DFT results

Within HSE06, a complex of a substitutional Sc impurity at the Al site and the Al vacancy in 2H-AlN (charge state -2, total spin 1/2, approximate point group C1) is found to have a net spin on all the Al atoms of 0.01 electrons, a net spin on all the N atoms of 0.99 electrons and a net spin on all the Sc atoms of 0.00 electrons.

Within HSE06, a complex of a substitutional Mg impurity at the Al site and H in an interstitial position in theta-Al2O3 (q = -1, S = 1/2, 6-fold coordinated Al site with a mean O–Al distance of 1.93 Å, approximate C1 symmetry) (remark: this charge is never the stable one) is found to have a net spin on all the Al atoms of 0.10 electrons, a net spin on all the H atoms of 0.50 electrons, a net spin on all the Mg atoms of 0.00 electrons and a net spin on all the O atoms of 0.41 electrons.